Simulation summary

one-shot HSE06 on r2SCAN+rVV10 orbitals and geometries predicts that a slab model of the monoclinic HfO2 (010) surface (P21/c, free-standing, 6 cation layers) (in-plane lattice: relaxed, reference area: as cut, surfaces: bare) (remark: not checked against measurements; the k-mesh can miss a band edge) has an electron affinity from the bulk CBM, averaged over both surfaces of 3.23 eV. r2SCAN+rVV10 gives an unsupported (010) nanosheet comprising 6 cationic layers of antipolar Pbca-ZrO2 (Miller indices referred to a 10.1 × 5.3 × 5.1 Å cell, under +3% biaxial strain, clean surfaces) (remark: not checked against measurements; it may have no barrier to the lower form; only metastable; the k-mesh can miss a band edge) an electron affinity from the bulk CBM, averaged over both surfaces of 4.08 eV. one-shot HSE06 on r2SCAN+rVV10 orbitals and geometries predicts that a free-standing (110) film of 8 cation layers cut from polar orthorhombic (Pca21) Hf0.5Zr0.5O2 (polar axis c, Hf and Zr in alternate planes, with 5 H2O taken up on each face per 37 Å² cell) (remark: not checked against measurements; some molecules are loosely bound and turn easily; sensitive to the arrangement of H; the k-mesh can miss a band edge) has an electron affinity from the bulk CBM, averaged over both surfaces of 0.67 eV.